First-principles data

Calculations on Ge2WCrTe6 in R3, No. 146 with LDA (remark: doubtful: it includes the strain energy of another functional's geometry) yield a formation energy of 0.12 eV/atom.
Calculations on a Zn_Na center in rock-salt sodium fluoride in Fm-3m, No. 225 (site fraction 1/16) with PBEsol yield a lattice constant a of 4.649 Å, a mean distance from the doped site to its 6 nearest neighbours of 2.353 Å and a change in volume per atom of 1.093 %.
With PBE, we obtain for In3GaPAs2Sb in Pm, No. 6 an energy of mixing from Ga4PAs2Sb and In4PAs2Sb in the Pm structure of -4.309 meV/atom.
With PBEsol, we obtain for H2Cd2O2BrCl in P3m1, No. 156 a calculated widest gap near the Fermi level of 1.588 eV and a calculated gap between filled and empty levels of 1.588 eV.
Calculations on the (010) surface of NiCuAl in Cm (5.5 Å film) with PBE yield a mean distance to the nearest neighbour of 2.412 Å, a distance between the film's outermost nuclei of 4.380 Å and a shortest distance between two atoms of 2.323 Å.
Calculations on CoIrNi2Si8 in R-3m, No. 166 with r2SCAN yield a calculated band gap of 0.00 eV.
Calculations on a (010)-oriented surface of ordered In0.5Ga0.5N in Cm, No. 8 (film thickness 5.0 Å) with PBEsol yield an ionization energy of 5.39 eV.
Calculations on In3Ga3S2Se4 in Cm, No. 8 with HSE06@PBE yield a calculated smallest direct gap of 1.450 eV.